Calculated properties

SrMg2N2(11-20) in P-3m1, no. 164 (5.5 Å film) was studied in HSE06, where its electron affinity χ equals 2.88 eV.
A 2D form of zirconium disulfide (ZrS2) was studied in LDA, where its length of lattice vector a equals 3.598 angstrom and its vertical distance between the top and bottom atoms equals 2.881 angstrom.
A Ge substitutional on Al (Ge_Al) (next to 1 As and 3 P) in ordered AlP0.5As0.5 in R3m, no. 160 (under -1.2% of biaxial strain in the (0001) plane ({111} on the underlying cubic axes), 1 in 14) was studied in LDA (remark: doubtful), where its cell spin magnetic moment equals 0.107 μB and its maximum local spin moment equals 0.011 μB.
A N substitutional on O (N_O) in a sheet of thallium(I) oxide (Tl2O) (1 in 12) was studied in r2SCANh+D4, where its theoretical largest gap near EF equals 1.301 eV, its theoretical occupied-unoccupied gap equals 1.301 eV, its cell spin magnetic moment equals 1 μB and its maximum local spin moment equals 0.660 μB.
A neutral C vacancy (next to 4 Ti and 2 W) in Ti3WC2 in Ima2 (24-atom cell) was studied in r2SCAN+SOC, where its DOS within ~0.4 eV of EF equals 0.620 states/eV per atom.
A 2D form of ordered In0.5AlGa0.5Se3 in Cm, no. 8 (1 layer) was studied in HSE06@PBE (remark: doubtful), where its electron affinity χ equals 5.12 eV.
ordered Cd0.6Hg0.4Te in I-4m2, no. 119 was studied in PBE, where its theoretical occupied-unoccupied gap equals 0.000 eV.
Hf2S3Se in Cm was studied in rVV10 (remark: doubtful), where its electron effective mass equals 0.57 m0.